Calculated properties

hcp Ru(0001)–Cl–Ru(0001) junction with 3.5 Cl atoms per nm², listed from the bottom up, close-packed rows parallel
functional: PBEsol
remark: the same calculation in r2SCAN missed its lab check; an idealized interface; the parted faces rebuild; a lower structure may exist
work of separation (at the weakest cut): 3.78 J/m²

clean (-111) face of HfO2 in the monoclinic phase, surface O atom (bonded to 2 Hf, and to B of the adsorbate; level with the adsorbate-free surface's top heavy atom) beside intact adsorbed BCl3, coverage 0.76 per nm²
functional: HSE06 ΔSCF on r2SCAN+rVV10 geometries
remark: its lab check passed, but had no case like this
core-level O 1s binding energy (from the vacuum level of the adsorbate-free surface, calibrated to one measured line): 536.29 eV
core-level O 1s binding-energy shift (relative to the substrate's own line): 0.81 eV

α-Al2O3(0001) hydroxylated to 15.3 bridge-bonded OH per nm², ordered monolayer of the aminosilane C12H29NSi (O-H* + R-SiMe2(NMe2) → O-SiMe2R* + HNMe2, R = octyl), 2.56 molecules per nm², 2 per cell
functional: r2SCAN+rVV10 on rev-vdW-DF2 geometries
remark: this kind of calculation missed its lab check; such changes were mostly too negative
change in work function on coating (the step in the vacuum level, with no band bending): 0.37 eV

Pca2_1 ZrO2:La with 6.25% La on the cation sublattice and 1.56% compensating plus 1.56% uncompensated V_O on the O sublattice, stress-free, one quasi-random Zr30La2O62 cell, uniform polarization reversal with the polar and spacer layers swapping roles
functional: HSE06 on r2SCAN+rVV10 geometries
calculated band gap (at the transition state): 1.5 eV

unimolecular decomposition of N2H2 to 2 NH in the gas phase, parent molecule: diazene
functional: CCSD(T)//ωB97X-D3(BJ)
remark: not checked against measurements
bond dissociation energy at 0 K: 5.17 eV

H⁻ + InH(NH2)⁺ ion-pair channel of gas-phase InH2(NH2) under electron impact
functional: CCSD(T)//ωB97X-D3(BJ)
remark: not checked against measurements; a structure keeps a stray imaginary mode
thermochemical threshold energy at 0 K: 9.00 eV

CuH + Cl⁺ + 2e⁻ channel in the electron ionization of gas-phase CuHCl
functional: CCSD(T)//ωB97X-D3(BJ)
remark: not checked against measurements
thermochemical threshold energy at 0 K: 15.29 eV

H-covered 4H-SiC(0001) with bilayer steps, apart from the reacting sites, reaction Br* + H* → HBr(g) (recombinative desorption) at two neighbouring atoms of a step's edge (C-Br and C-H), 2.62 nm² cell
functional: r2SCAN+rVV10
remark: this method missed its lab check on barriers; a spin crossing wasn't calculated; no saddle was found
activation barrier: 3.08 eV

cubic GaP, substitutional Zr impurity at the Ga site (ZrGa)
functional: r2SCAN with HSE06 band edges
remark: such peaks were too low in GaN; this method missed its lab check on levels
emission peak if radiative (hole capture at charge 0): 1.22 eV

free-standing (110) slab of monoclinic (P21/c) Hf0.5Zr0.5O2 with 8 cation layers, Hf and Zr in alternate planes, with 2 × (O replaced by 2 F) on each face per 38 Å² cell
functional: r2SCAN+rVV10
remark: not checked against measurements
surface energy (mean of both faces, relative to the crystal and free HF and H2O at 0 K): -0.2 J/m²
energy relative to the bulk monoclinic (P21/c) phase and free HF and H2O at 0 K: -63.3 meV per cation
energy of the crystal that it was cut from relative to the bulk monoclinic (P21/c) phase: 0.4 meV per cation
energy change from the bare film (per O replaced by 2 F, taking up HF and giving off H2O, negative if favorable): -2.406 eV
magnitude of the difference between its faces' vacuum levels: 0.07 eV
change in ionisation energy from the bare film (from the bulk band edge, mean of both faces): 3.61 eV

gaseous GeMeI2, name: diiodo(methyl)germanium
functional: r2SCAN-D4//ωB97X-D3(BJ)
remark: not checked against measurements
vertical ionization energy: 7.96 eV
adiabatic ionization energy: 7.26 eV
adiabatic electron affinity: 2.94 eV

amorphous indium gallium zinc oxide with an atomic ratio of In:Ga:Zn = 3:1:2, O atom (bonded to 3 In; 2.96 Å from the defect) at interstitial H (charge -1; as H on metal; nearest metals In at 1.7 Å, Ga at 2.9 Å, In at 3.0 Å, In at 3.4 Å and In at 3.4 Å)
functional: r2SCAN
remark: such values missed their lab check; a learned potential made the glass; usually not the lowest form at this charge
quadrupole coupling C_Q of ¹⁷O: 6.26 MHz
field-gradient asymmetry η: 0.44

gaseous AlCl2(OH), name: dichloro(hydroxo)aluminium
functional: CCSD(T)//ωB97X-D3(BJ)
remark: not checked against measurements
vertical ionization energy: 12.08 eV
adiabatic ionization energy: 11.35 eV
adiabatic electron affinity: 0.90 eV
anion vertical detachment energy: 2.22 eV

α-cristobalite SiO2(101) with 4.9 single silanols per nm², C atom (in CH3AlCl; bonded to 3 H and Al) of the adsorbed product of the step O-H* + AlMe2Cl → O-AlMeCl* + CH4, coverage 0.61 per nm²
functional: r2SCAN ΔSCF on r2SCAN+rVV10 geometries
remark: not checked against measurements; the product may have lower forms
core-level C 1s binding-energy shift (relative to C bonded to 3 H and Al in gaseous AlMe2Cl): -0.64 eV
initial-state part of the C 1s shift (relative to C bonded to 3 H and Al in gaseous AlMe2Cl): -0.07 eV
final-state (screening) part of the C 1s shift (relative to C bonded to 3 H and Al in gaseous AlMe2Cl): -0.57 eV

the gas-phase dissociation GaH2Ph → GaHPh + H
functional: r2SCAN-D4//ωB97X-D3(BJ)
remark: not checked against measurements
bond dissociation energy at 0 K: 3.36 eV

the reaction SiH3N(CH3)2* → N(CH3)2* + SiH3* on Ni-terminated δ-Ni2Si(100) (axes b < a < c)
functional: RPBE//rev-vdW-DF2
remark: it probably has a faster way to split
activation barrier from the adsorbed reactant: 1.05 eV
energy of the transition state relative to the gas-phase reactant: -0.09 eV

Cl/Ge(100)-(2×1) (1 ML, one Cl per dimer atom), surface Ge atom (bonded to Cl and 3 Ge; 2.0 Å below the surface's top heavy atom; one of 8 alike)
functional: r2SCAN on r2SCAN+rVV10 geometries
Bader charge of Ge (ground state): 0.51 e
Bader charge of Ge (with the core hole, counting its charge): 0.24 e

electron-impact production of Cl⁺ from gaseous CuCl with neutral Cu and 2 free electrons in the final state
functional: ωB97M-V//ωB97X-D3(BJ)
remark: not checked against measurements
thermochemical threshold energy at 0 K: 16.78 eV

adsorbate-free m-WO3(001), ligand transfer O* + NbF5 → O-NbF4* + F*, which hands F to a top W atom (originally bonded to 5 O), 1.08 nm² cell
functional: r2SCAN+rVV10
zero-point correction to the adsorption energy before reaction: 0.04 eV

the transition state of the gas-phase reaction MoOF4 + Si(OH)(OSiH3)3 → Mo(OSi(OSiH3)3)(OH)F4, singlet path; second reactant: a molecular model of a lone silanol; surface modeled: silica
functional: ωB97X-V
H-O distance (breaking bond): 1.31 Å
H-O Mayer bond order (breaking bond): 0.31
Mo-O distance (forming bond): 2.05 Å
Mo-O Mayer bond order (forming bond): 0.67
H-O distance (forming bond): 1.15 Å
H-O Mayer bond order (forming bond): 0.57

polar orthorhombic ZrO2 with Ce substituting for 12.5% of the cations, (001) film at +2% biaxial strain, one quasi-random Zr28Ce4O64 cell, single domain, axis 1 the long one and 3 along the polarization as counted from fluorite
functional: LDA
remark: not checked against measurements
elastic constant C11: 293 GPa
elastic constant C22: 361 GPa
elastic constant C33: 331 GPa
elastic constant C23: 123 GPa
elastic constant C13: 103 GPa
elastic constant C12: 107 GPa

bare TiN(100), reaction MoOCl4 → MoOCl3* + Cl* at a full inhibitor layer of butanethiol (bound by BuSH → C4H9S* + ½ H2; 5.6 per nm²), less one molecule per cell,, 1.78 nm² cell, gas at 10 Pa
functional: transition-state theory on rev-vdW-DF2//r2SCAN+rVV10
remark: not checked against measurements; from a constrained structure, not a true saddle; the adsorbed precursor is ionized, so this holds only at about one per cell; the inhibitors move aside, over an unknown barrier; the reference layer relaxed to a lower form; the top may be a constrained point on the way into the layer; with estimated vibrations
Arrhenius activation energy of the reaction from the adsorbed state (400 °C): 0.33 eV
log10 of the rate constant of the reaction from the adsorbed state in s⁻¹ (400 °C): 9.7
log10 of the forward rate per site in s⁻¹, ignoring the reverse reaction (400 °C): 3.0

Nb(110) with 3.3×10¹⁴ Br/cm² on its terrace, etch step *NbBr + *Br → NbBr2(g) (the Nb is an adatom, and takes Br from the terrace), 1.23 nm² cell
functional: r2SCAN+rVV10
Bader charge of the reacting Br atom at the transition state: -0.69 e

gas-phase reaction Mo(C2H4)(CO)5 → Mo(CO)5 + C2H4
functional: a collision-limit estimate on r2SCAN-D4//PBE0-D3(BJ)
remark: not checked against measurements
log10 of an upper bound on the high-pressure rate constant in s⁻¹ (200 °C): 5.2
log10 of an upper bound on the high-pressure rate constant in s⁻¹ (300 °C): 7.4
log10 of an upper bound on the high-pressure rate constant in s⁻¹ (400 °C): 9.0